Computed values

Formula, Space group, Case, Method, Result
AlH3, R-3c, -1% uniaxial strain along [0001], PET-OMAD-S (machine-learned potential), softest optical mode frequency at q = 0 (negative if unstable) 282.1 1/cm
MnSbS2Br, C2/m, spins ferromagnetic, r2SCAN, net magnetization 1.0 μB per atom
MnNiO2, C2/m, -, PBEsol, crystallographic density D_x 6.418 g/cm³; nearest-neighbor distance averaged over all atoms 2.105 Å; a 5.238 Å; b-axis lattice constant 3.038 Å; cell parameter along the c axis 5.046 Å; conventional unit-cell parameter β 110.2 °
YSc2InN4, P2/m, -, PBEsol, bulk modulus K 190 GPa